With r2SCAN+rVV10, we obtain for Ba2AgP (barium silver phosphide) (#166) a calculated energy band gap of 0.83 eV.

As measured, B2O3 (phase not stated) has a mean surface energy of 0.096 J/m² (solid). With DFT-r2SCAN, we obtain for B2O3 (321) (#199) an E_surf of 0.25 J m⁻².

Calculations on Y4CoGa3W4O24 (P1) with r2SCAN+rVV10 yield an average volume per atom of 11.2 Å³ per atom.

With rev-vdW-DF2, we obtain for Al8C5S2 (P-3m1) an average volume per atom of 13.6 Å³ per atom.

With DFT-r2SCAN, we obtain for Al2SrGeO6 (#149) a G-modulus of 64.6 GPa and a modulus of elasticity in tension of 165 GPa.

With ensemble Monte Carlo (on r2SCAN's valleys corrected by HSE06), we obtain for GeS2 (#137) a v_drift (electrons, F = 100 kV/cm) of 1.27 10⁷ cm/s.

With DFT-r2SCAN, we obtain for the (101) surface of Bi2Ti2O7 (P41) an E_surf of 0.78 J m⁻².

Calculations on Ta2Sc2C3N (#139) with DFT-r2SCAN yield a magnetization M of 0.00 μB/atom.